Computed values

monoclinic ordered Ga₀.₇Al₀.₃ (C2/m), (100) surface plane, 22.2 Å film
functional: SOGGA
remark: doubtful
DOS near E_F (about ±0.2 eV): 0.361 states/eV per atom

trigonal NaTl₂CrCl₆ (P3̄m1), (101̄0) surface plane, 6.0 Å film
functional: r2SCAN+SOC
calculated E_gap: 2.40 eV

AuPd4Sn (Pm)
functional: HSE
DOS near E_F (about ±0.4 eV): 0.323 states/eV per atom

Chevrel-phase YMo₆S₈ (R3̄), neutral Yᵢ center, 30-atom cell, from the pure elements
functional: GGA-PBEsol
E_f: -0.73 eV

tetragonal YSc₆InN₈ (P4/mmm), neutral In(Sc) center (site 2 of 3), 32-atom cell, from the pure elements
functional: GGA-PBEsol
E_f: 4.67 eV

rhombohedral Zr₂InN (R3̄m), (112̄0) surface plane, 4.9 Å film
functional: GGA-PBEsol
DOS near E_F (about ±0.2 eV): 0.494 states/eV per atom

CaI2 (R-3m), Te substituting for I, 1 in 24
functional: r2SCAN+D3(BJ)
total spin magnetic moment of the cell: 1 μ_B

orthorhombic In₂AlGaNAs₃ (Aem2)
functional: TM
DOS near E_F (about ±0.4 eV): 0.059 states/eV per atom